DFT results

crystal  space group  functional  remark  mixing energy relative to Y2ZnSnN4 and Y2ZnSiN4 in the Pm structure [meV atom⁻¹]
Y4Zn2SnSiN8  Cm, No. 8  PET-OMat-S+D3(BJ) (machine-learned potential)  doubtful: the cell and its end members may not have kept one structure  -5.215